Calculated properties

| Formula | Symmetry | Method | Calculated bandgap [eV] |
|---|---|---|---|
| CaGdAu2 | Fm-3m | r²SCAN | 0.00 |
| Sr2CuF6 | I4/mmm | r²SCAN | 0.55 |
| CdNi3O4 | Pm-3n | HSE | 1.79 |
| Li2CdPb | Fm-3m | r²SCAN | 0.00 |